First-principles data

crystal; space group; case; theory; remark; result
Mn3(BO3)2; Pnnm; (001) facet, Mn-terminated, with 2 O beneath; r2SCAN+U; -; μ_loc (topmost Mn atoms) 4.00 Bohr magnetons
delta-Y2S3; P2_1/m; (10-2) facet, S-terminated, with S and 2 S beneath, from the bulk band edges; DFT-HSE06; -; CBM depth below vacuum 4.44 eV
InGa7N8; Cm; Vac_{Ga}, Wyckoff position 2a (0.09, 0, 0.67); DFT-HSE06; further charges may be stable; "(3+/2+) triple donor level above the valence band 0.80 eV; (3+/2+) triple donor level below the conduction band 1.89 eV; (2+/+) double donor level above the valence band 0.94 eV; (2+/+) double donor level below the conduction band 1.76 eV; (+/-) transition level above the valence band 1.21 eV; (+/-) transition level below the conduction band 1.48 eV"
NbTe2; P63/mmc; -; DFT-HSE06; -; calculated energy band gap of an isolated layer 0.41 eV
HfZrO4; Pc; La_{Zr}-Ga_{Hf} pair, modeled as an ordered alloy; DFT-r2SCAN; the host may rearrange around Ga_Hf–La_Zr(0); binding energy (Ga_{Hf}^0 + La_{Zr}^0 → (Ga_{Hf}-La_{Zr})^0, energy released on pairing) 1.05 eV
epsilon-Fe2N; P-31m; dilute limit of Si doping; DFT-r2SCAN; it replaces Fe; "solution energy E_sol at solute saturation 3.20 eV; misfit volume ΔV 1.9 Å³ per solute atom"
defect chalcopyrite CdAl2Te4; I-4; N on Te's site, in the growth that favours it most; r2SCAN+rVV10 with HSE06 band edges; further charges may be stable; midgap formation energy 2.57 eV
LaBi2O4I; P4/mmm; (001) surface, ending in half a plane of I over Bi; DFT-r2SCAN; -; displacement of surface iodine atoms away from the middle of the slab -0.18 angstrom